compound & space group & system & method & remark & closest rhodium–nitrogen distance, charge state -2 [Å] & off-center displacement of Rh (charge state -2) [Å] & closest rhodium–nitrogen distance, charge state -4 [Å] & off-center displacement of Rh (charge state -4) [Å] & closest rhodium–nitrogen distance, charge state -5 [Å] & off-center displacement of Rh (charge state -5) [Å] \\
\hline
α-Si3N4 & P31c & Rh on the Si site (RhSi), on the 6c site with 4 N neighbours at a mean 1.74 Å & DD-RSH-CAM & this charge state isn't settled & 2.02 & 0.15 & 2.07 & 0.65 & 2.05 & 0.81 \\